We ran HSE on monoclinic In₂ScGaN₄ in No. 8 (-1% (100) biaxial strain) and found that its cell volume per atom is 11.3 Å³ per atom.

We ran GGA-PBEsol on hexagonal Ca₃SeC₃ in No. 187 (uniaxial [0001] strain of -0.75%) and found that its cell volume per atom is 18.4 Å³ per atom.